Calculated properties

NH$_{3}$/GaAs(110)-(OH,H) with one OH on every top Ga and one H on every top As, molecular adsorption, coverage 0.74 nm⁻² / r2SCAN+rVV10 (remark: the surface is metastable, as it has a lower form; at best metastable, as a reacted form is lower in r2SCAN+rVV10; a bond of the surface opens) / deformation energy of the surface 1.16 eV / deformation energy of the adsorbate 0.03 eV / interaction energy of the deformed adsorbate and surface -1.90 eV / nonlocal dispersion term of the adsorption energy -0.12 eV / zero-point energy change on adsorption 0.13 eV / highest harmonic wavenumber of the adsorbate 3565 cm-1
Ta (space group Im$\bar{3}$m, no. 229), (3 3 $\bar{2}$) facet, miscut from (110), without reconstruction / RPBE on rescaled PBEsol geometries (remark: not checked against measurements) / surface energy 2.51 J/m²
α-Ti (space group P6$_{3}$/mmc, no. 194), diffusion of Ti-site Ge via Ti vacancies, path: the lowest for long-range travel within one plane / r2SCAN (remark: a rival form or path lies close; the same calculation in PBEsol missed its lab check) / lowest principal value of the saddle's elastic dipole less the ground state's orientation average (positive if it expands the crystal) -2.2 eV / middle principal value of the saddle's elastic dipole less the ground state's orientation average (positive if it expands the crystal) -1.5 eV / highest principal value of the saddle's elastic dipole less the ground state's orientation average (positive if it expands the crystal) 8.9 eV
4H-SiC, Li interstitial, 4H polytype, +1 charge state, free-carrier scattering neglected, directionally averaged / r2SCAN + T-matrix and Boltzmann transport (remark: this method missed its lab check on dopants that give free carriers; the defect's scattering is probably a little low) / lattice thermal conductivity at 300 K (1e17 defects/cm³) 429 W/(m K) / lattice thermal conductivity at 300 K (1e18 defects/cm³) 427 W/(m K) / lattice thermal conductivity at 300 K (1e19 defects/cm³) 417 W/(m K) / lattice thermal conductivity at 300 K (1e20 defects/cm³) 353 W/(m K) / lattice thermal conductivity at 300 K (1e21 defects/cm³) 212 W/(m K)
gas-phase dissociative electron attachment e⁻ + V(vinyl)Cl3 → V(vinyl)Cl2 + Cl⁻ / PBE0-D3(BJ)//ωB97X-D3(BJ) (remark: not checked against measurements) / thermochemical threshold energy at 0 K -0.31 eV
uncovered (111) face of rhodium, N atom (bonded to 3 F, and to Rh of the surface) of intact adsorbed NF3, surface coverage 1.01 nm⁻² / r2SCAN+rVV10 (remark: at best metastable, as a reacted form is lower) / bond length N-F 1.41 Å / bond length N-Rh (to the surface) 1.98 Å / height above the adsorbate-free surface's top heavy atom 2.2 Å
amorphous MoO3 with 4.1 OH per nm² (a model of molybdenum's native oxide) versus amorphous Si3N4 with 4.3 NH2 and 4.3 NH per nm², initial uptake of MoF6 with no inhibitor, under 10 Pa of precursor / transition-state theory on r2SCAN+rVV10 (no better than guessing on published processes) (remark: this method missed its lab check on sticking probabilities; first steps on ideal surfaces, not a film's selectivity; one patch of a glass that a learned potential made; the limits are for a further step that takes 1 s or no time; the slab has a lower form; this approach missed its lab check on selectivity; uptake on oxidised Mo is rough) / lower limit of log10 of the uptake rate on oxidised Mo over that on Si3N4 (250 °C) -10.3 / lower limit of log10 of the uptake rate on oxidised Mo over that on Si3N4 (400 °C) -8.0 / lower limit of log10 of the uptake rate on oxidised Mo over that on Si3N4 (550 °C) -6.3 / upper limit of log10 of the uptake rate on oxidised Mo over that on Si3N4 (250 °C) -3.1 / upper limit of log10 of the uptake rate on oxidised Mo over that on Si3N4 (400 °C) -2.2 / upper limit of log10 of the uptake rate on oxidised Mo over that on Si3N4 (550 °C) -1.4
clean (110) facet of W, reaction [C2H3O2]* + MoOCl4 → Cl* + [C2H3O2]MoOCl3* at a full inhibitor layer of acetic acid (bound by AcOH → C2H3O2* + ½ H2; 7.4 per nm²), 10 Pa gas pressure, 1.48 nm² cell / transition-state theory on optB88-vdW//r2SCAN+rVV10 (remark: not checked against measurements; each molecule is taken to wait as the bound ion; from a constrained structure, not a true saddle; its electronic state is in doubt; the adsorbed precursor is ionized, so this holds only at about one per cell; with estimated vibrations) / log10 of the rate constant of the reaction from the adsorbed state in s⁻¹ (400 °C) -21.1
reaction of SiF$_{3}$(OSiH$_{3}$) with NH$_{3}$ in water to give SiF$_{3}$(NH$_{2}$) and SiH$_{3}$(OH), pure water as a continuum only, non-dissociated solutes at 1 mol/L / ωB97M-V/C-PCM//B3LYP-D4 (remark: checked against only a few measurements) / Gibbs energy of reaction at 25 °C 39.7 kJ/mol
amorphous SiO$_{2}$ with a surface OH concentration of 4.1 × 10¹⁴ cm⁻², etch step (*O)3SiF + HCl(g) + H2O(g) → (*O)2SiClF + *OH + H2O(g) (HCl breaking the Si-O back bond, with H2O as the proton's relay), at the Si atom initially bonded to one F (1.58 Å) and three O (1.60, 1.61, 1.63 Å), 1.63 Å bond cleaved, 1.45 nm² surface cell / RPBE//r2SCAN+rVV10 (remark: r2SCAN+rVV10 missed its lab check on barriers; a lower path may exist; one patch of a glass that a learned potential made; one site of one small amorphous model; the reference surface relaxed to a lower form; the surface is metastable, as it has a lower form) / activation barrier (from the adsorbed state) 1.09 eV / transition-state energy (relative to the separated reactants) 0.96 eV / reverse barrier (from the adsorbed products) 1.93 eV / overall barrier (largest rise from any state to a later one, desorption included) 1.21 eV
nitrogen-deficient layered hexagonal Al$_{0.75}$Sc$_{0.25}$N (no buckling allowed) with Zn at a cation fraction of 12.5% compensated by vacancies at 4.17% of the nitrogen positions, stress-free, Al$_{30}$Sc$_{12}$Zn$_{6}$N$_{46}$ SQS supercell, one configuration / HSE06 on r2SCAN+rVV10 geometries (remark: not checked against measurements) / energy relative to the wurtzite phase 80.6 meV per formula unit
polar orthorhombic (Pca21) Hf0.5Zr0.5O2 with Sc on 6.25% of the cation sites and compensating vacancies on 1.56% of the O sites, (001) film at +2% biaxial strain, one quasi-random Hf15Zr15Sc2O63 cell, uniform polarization reversal through the tetragonal structure / r2SCAN (remark: not checked against measurements; the tetragonal structure is distorted) / energy of the reversed state relative to the start, with the dopants left in place 7.0 meV per formula unit / spontaneous polarization (half the charge switched along c) 40.6 μC/cm²